Computed values

We ran r²SCAN on HSE06 geometries on an osmium atom occupying an aluminum lattice site (Os_Al) in aluminium nitride (AlN) (charge +2, spin 1/2, about Cs symmetry, nucleus: Os with 4 N at 1.87 to 2.01 Å, part of the defect and with the most spin) and found that its N↑ − N↓ in the atom's Voronoi cell is 0.618 electrons.
When a substitutional niobium dopant (Nb_C) in cubic diamond (carbon) (charge -1, spin 1, about Td symmetry, nucleus: Nb with 12 C at 1.90 to 2.59 Å, part of the defect and with the most spin) is calculated with PBEsol on HSE06 geometries, the N↑ − N↓ in the atom's Voronoi cell is 1.119 electrons.
When La on Hf's site next to W on Hf's site in monoclinic HfO2 (P21/c) (charge 0, spin 1/2, about C1 symmetry, nucleus: Hf with 7 O at 2.04 to 2.39 Å, 3.47 Å from the atom with the most spin) is calculated with HSE06, the N↑ − N↓ in the atom's Voronoi cell is 0.006 electrons and the atomic d spin population ρ_d (PAW sphere) is 0.005 electrons.
When the vacancy-nitrogen pair (V_Si–N_C) in zinc-blende carborundum (3C polytype, charge -1, spin 1, about C3v symmetry, nucleus: C with 3 Si at 1.82 to 1.83 Å, with the most spin, mean of 3 alike) is calculated with r²SCAN on HSE06 geometries, the N↑ − N↓ in the atom's Voronoi cell is 0.533 electrons.